compound & space group & functional & remark & enthalpy of mixing ΔH$_{mix}$ from the Pm-3m end members Y$_{3}$GeC and Y$_{3}$PbC [meV/atom] \\
\hline
Y6PbGeC2 & Fm-3m & HSE & doubtful: it includes the strain energy of another functional's geometry & 5.805 \\